Simulation summary

At the DFT (r2SCAN) level, Co5 Ni5 Y2 (Pmmm) shows a d<sub>NN</sub>(Co–Co) of 2.34 angstrom, a NN Co–Ni separation of 2.38 angstrom, a d<sub>NN</sub>(Ni–Ni) of 2.43 angstrom and a NN Y–Co separation of 2.81 angstrom.
At the DFT (r2SCAN) level, TiWMoCr (F-43m) shows a NN Ti–Cr separation of 2.69 angstrom, a NN Ti–Mo separation of 2.69 angstrom and a NN W–Mo separation of 2.69 angstrom.
At the DFT (r2SCAN) level, As2 Li8 Se1 (Immm) shows a d<sub>NN</sub>(Li–Li) of 2.52 angstrom, a NN Li–Se separation of 2.56 angstrom and a NN Li–As separation of 2.60 angstrom.
At the r2SCAN+rVV10 level, ordered RbNa<sub>0.5</sub>Li<sub>0.5</sub>S (Ibam) shows a NN Li–S separation of 2.59 angstrom, a NN Na–S separation of 2.75 angstrom and a NN Rb–S separation of 3.30 angstrom.
According to DFT (r2SCAN), Ir5 Mo4 V1 (P4/mmm) has a NN V–Ir separation of 2.66 angstrom, a d<sub>NN</sub>(Ir–Ir) of 2.75 angstrom and a d<sub>NN</sub>(Mo–Mo) of 2.75 angstrom.
According to DFT (r2SCAN), Mn5Al2SiB2 (P4/mbm) has a NN Mn–B separation of 2.06 angstrom, a NN Mn–Si separation of 2.38 angstrom and a NN Al–B separation of 2.40 angstrom.
At the DFT (r2SCAN) level, Ga1 Mg5 Pd6 (Immm) shows a NN Pd–Ga separation of 2.64 angstrom and a NN Mg–Pd separation of 2.69 angstrom.
At the r2SCAN+rVV10 level, C<sub>10</sub>H<sub>16</sub>Br<sub>2</sub>N<sub>2</sub>O<sub>2</sub>S (P-1) shows a NN C–H separation of 1.08 angstrom, a NN C–O separation of 1.23 angstrom, a NN C–N separation of 1.35 angstrom, a NN C–S separation of 1.81 angstrom, a NN C–Br separation of 1.97 angstrom and a NN H–Br separation of 2.51 angstrom.
According to DFT (r2SCAN), MgIr2Sn2 (Pmmn) has a NN Ir–Sn separation of 2.66 angstrom and a NN Mg–Ir separation of 2.76 angstrom.
At the DFT (r2SCAN) level, AgIn5Ga2 (Cmcm) shows a d<sub>NN</sub>(Ga–Ga) of 2.72 angstrom, a NN Ag–Ga separation of 2.83 angstrom, a NN Ag–In separation of 2.87 angstrom and a NN In–Ga separation of 2.96 angstrom.
At the DFT (r2SCAN) level, Ca2 Ge2 Ni3 (Pmma) shows a NN Ni–Ge separation of 2.32 angstrom, a NN Ca–Ni separation of 2.75 angstrom and a NN Ca–Ge separation of 3.04 angstrom.
According to DFT (r2SCAN), Ag3PuI2F6 (C2/m) has a NN Pu–F separation of 2.08 angstrom, a NN Ag–F separation of 2.60 angstrom and a NN Ag–I separation of 2.71 angstrom.
At the r2SCAN+rVV10 level, Ag3SnCl7 (Cm) shows a NN Sn–Cl separation of 2.43 angstrom and a NN Ag–Cl separation of 2.52 angstrom.
At the DFT (r2SCAN) level, TiTaSn4 (I4/mcm) shows a NN Ti–Ta separation of 2.83 angstrom and a NN Ta–Sn separation of 2.93 angstrom.
At the r2SCAN+U level, Ce1 F4 Rb1 (Pnma) shows a NN Ce–F separation of 2.32 angstrom and a NN Rb–F separation of 2.72 angstrom.
At the DFT (r2SCAN) level, Co6 P4 Y1 (P-6m2) shows a NN Co–P separation of 2.22 angstrom and a NN Y–P separation of 2.77 angstrom.
According to r2SCAN+U, CsLiPuBr5 (C2/c) has a NN Li–Br separation of 2.55 angstrom, a NN Pu–Br separation of 2.88 angstrom and a NN Cs–Br separation of 3.55 angstrom.
At the DFT (r2SCAN) level, Nb5Cu4Si4 (I4/m) shows a NN Cu–Si separation of 2.32 angstrom and a NN Nb–Si separation of 2.60 angstrom.
According to DFT (r2SCAN), Au1 Ti5 Zn6 (Immm) has a NN Ti–Zn separation of 2.71 angstrom, a NN Au–Zn separation of 2.73 angstrom and a d<sub>NN</sub>(Ti–Ti) of 2.78 angstrom.
According to DFT (r2SCAN), CaIrPdSn2 (P4/nmm) has a NN Ir–Sn separation of 2.56 angstrom, a NN Pd–Sn separation of 2.65 angstrom and a NN Ca–Pd separation of 3.46 angstrom.
According to r2SCAN+rVV10, O8 Tc2 Y1 (P-3m1) has a NN Tc–O separation of 1.70 angstrom and a NN Y–O separation of 2.24 angstrom.
At the r2SCAN+U+rVV10 level, Br6 In1 Ni1 Tl1 (P312) shows a NN Ni–Br separation of 2.57 angstrom, a NN In–Br separation of 2.68 angstrom and a NN Tl–Br separation of 3.25 angstrom.
At the DFT (r2SCAN) level, Au1 S2 Ta14 (R-3) shows a NN Ta–S separation of 2.46 angstrom, a d<sub>NN</sub>(Ta–Ta) of 2.62 angstrom and a NN Ta–Au separation of 2.86 angstrom.
At the DFT (r2SCAN) level, Cd1 O6 Pb1 Y2 (R3) shows a NN Pb–O separation of 2.15 angstrom, a NN Y–O separation of 2.22 angstrom and a NN Cd–O separation of 2.24 angstrom.
At the DFT (r2SCAN) level, LaV2Al20 (Fd-3m) shows a NN V–Al separation of 2.57 angstrom, a d<sub>NN</sub>(Al–Al) of 2.70 angstrom and a NN La–Al separation of 3.14 angstrom.
According to DFT (r2SCAN), Sr3Y3ScS8 (R-3m) has a NN Sc–S separation of 2.66 angstrom, a NN Y–S separation of 2.76 angstrom and a NN Sr–S separation of 2.94 angstrom.
According to r2SCAN+U, Br4 Cl2 Cs2 Pu1 (C2/m) has a NN Pu–Cl separation of 2.60 angstrom, a NN Pu–Br separation of 2.77 angstrom and a NN Cs–Br separation of 3.80 angstrom.
At the DFT (r2SCAN) level, At1 Bi1 Na2 O6 (P2<sub>1</sub>/c) shows a NN Bi–O separation of 2.11 angstrom, a NN At–O separation of 2.13 angstrom and a NN Na–O separation of 2.34 angstrom.
According to r2SCAN+U, Bi1 Ir1 Ni1 O6 (P4<sub>2</sub>nm) has a NN Ir–O separation of 1.93 angstrom, a NN Ni–O separation of 2.03 angstrom and a NN Bi–O separation of 2.12 angstrom.
According to r2SCAN+rVV10, C<sub>7</sub>H<sub>9</sub>N<sub>3</sub>O (P2<sub>1</sub>/c) has a NN H–N separation of 1.01 angstrom, a NN C–H separation of 1.08 angstrom, a NN C–O separation of 1.25 angstrom and a d<sub>NN</sub>(C–C) of 1.39 angstrom.
At the r2SCAN+rVV10 level, Cs3 Pa1 Pu3 Se8 (R-3m) shows a NN Pa–Se separation of 2.87 angstrom, a NN Pu–Se separation of 2.92 angstrom and a NN Cs–Se separation of 3.60 angstrom.
According to DFT (r2SCAN), Al2 Co1 Ti1 (P4/mmm) has a NN Co–Al separation of 2.45 angstrom and a d<sub>NN</sub>(Ti–Ti) of 2.84 angstrom.